DFT results

Compound & Symmetry & Case & Theory & Formation energy [eV] \\
\hline
InAl₃As₄ & P4̄m2 & neutral vacant aluminum site (site 1 of 3), 32 atoms per supercell, pure elements as reference & r²SCAN & 4.39 \\